Calculated properties

## KRh2P2 (I4/mmm)
SevenNet-0 (machine-learned potential) results
E_form: -0.76 eV/atom

## (1 0 1) tetragonal TaRh surface (P4/mmm, tetragonal), t_film = 9.1 Å
DFT-PBEsol results
remark: doubtful: the cells may differ in a second way, such as a distortion that only some of them made, so their differences needn't come from the stated change
surface energy: 2.62 J m-2